Computed values

bare In$_{0.5}$Ga$_{0.5}$As(110) surface, O atom (bonded to H and C) of intact adsorbed acetic acid, coverage 0.69 per nm² by r2SCAN+rVV10 (remark: the alloy is an ordered stand-in) => internuclear distance of the oxygen-hydrogen bond 1.00 angstrom, internuclear distance of the oxygen-carbon bond 1.31 angstrom, height z (z = 0 at the top heavy atom of the adsorbate-free surface) 2.3 angstrom